The reaction F* + BuSH → SBu* + HF (BuSH = butanethiol) on fluorine-functionalized amorphous SiO₂ at a coverage of 4.1 F/nm² (1.45 nm² cell) was studied in rev-vdW-DF2//r2SCAN+rVV10 (remark: not checked against measurements; one patch of a glass that a learned potential made; the slab has a lower form), where its ΔE_rxn (separated reactants → adsorbed products) equals 0.27 eV, its reaction energy including product desorption, relative to the separated reactants equals 0.55 eV and its product desorption energy equals 0.28 eV.

Within optB88-vdW//rev-vdW-DF2, the reaction NH* + O* → OH* + N* on Ni(111) (remark: not checked against measurements) is found to have a ΔE of reaction with adsorbates at infinite separation of 0.51 eV.

the reaction Ni(cyclo[CCHCHCHCH])* → Ni* + cyclo[CCHCHCHCH]* on Al/Ni-terminated NiAl(110) was studied in rev-vdW-DF2 (remark: this method puts whole depositions too far uphill), where its ΔE of reaction with adsorbates at infinite separation equals 0.65 eV.

c-[C(CH(CH₂)(CH₃))CHCC(CH₃)(O)CHCH]* → c-[C(CH(CH₂)₂)CHCC(CH₃)(O)CHCH]* + H* on Ru(101̄5) was studied in RPBE//rev-vdW-DF2 (remark: not checked against measurements), where its ΔE of reaction with adsorbates at infinite separation equals 0.38 eV.

the reaction CH3N* → CH3* + N* on Ni/Si-terminated NiSi(111) was studied in RPBE//rev-vdW-DF2 (remark: not checked against measurements), where its ΔE of reaction with adsorbates at infinite separation equals -0.49 eV.

Within r2SCAN+rVV10//rev-vdW-DF2, the reaction Al(C2H5)Br* → Al(C2H5)* + Br* on Al-terminated γ-TiAl(110) (remark: this method puts whole depositions too far uphill; the slab's lower magnetic state isn't used) is found to have a ΔE of reaction with adsorbates at infinite separation of 0.11 eV.

The reaction H* + H* → H2(g) (recombinative desorption) at the two atoms of one dimer (Ge-H and Sn-H) on H-passivated Ge(001)-(2×1) (2.56 nm² cell) was studied in rev-vdW-DF2//r2SCAN+rVV10 (remark: not checked against measurements; the surface rearranged as it relaxed), where its net reaction energy to the desorbed, separated products equals 0.60 eV, its reaction energy to the adsorbed products, before desorption equals 0.55 eV and its E_des of the gaseous product equals 0.06 eV.

The etch step (*F)2(*O)3AlF → the surface without it + AlF3(g) (AlF3 leaving; once the site has reacted with 3 HF) on clean (0001) facet of α-Al₂O₃ (1.37 nm² cell) was studied in r2SCAN+rVV10 (remark: not checked against measurements; it's only for a move to another site; other bonds change too), where its reaction energy to the adsorbed products, before desorption equals 1.28 eV.

CH₂CHCHCH₂O* + O* -> CH₂CHCHCHO* + OH* on Rh (211) was studied in optB88-vdW//rev-vdW-DF2 (remark: not checked against measurements), where its ΔE of reaction with adsorbates at infinite separation equals -0.86 eV.

the reaction Al(EtCp)* → Al* + (EtCp)* on Al/Co-terminated CoAl(110) was studied in rev-vdW-DF2 (remark: this method puts whole depositions too far uphill), where its ΔE of reaction with adsorbates at infinite separation equals 0.39 eV.

The reaction B-O + H2 → B-H + H-O of one molecule with one B-O bond in BPSG with an atomic ratio B:P:Si = 3:2:14 (modeled as Si₂₈B₆P₄O₇₅) (mean over 3 typical bonds) was studied in rev-vdW-DF2 on r2SCAN+rVV10 geometries (remark: the same calculation in r2SCAN+rVV10 missed its lab check on reaction energies; the glass is a bond-switching model; at some sites the attacked bond doesn't fully break), where its ΔEr with respect to the isolated gas molecule and the empty glass host (exothermic if < 0) equals 0.86 eV.

fluorine loss from adsorbed SiF₂I (SiF₂I* → SiFI* + F*) on the Si/Ti-terminated C54-TiSi₂(131) slab with bulk axes a < b < c was studied in optB88-vdW//rev-vdW-DF2 (remark: not checked against measurements), where its ΔE of reaction with adsorbates at infinite separation equals -0.52 eV.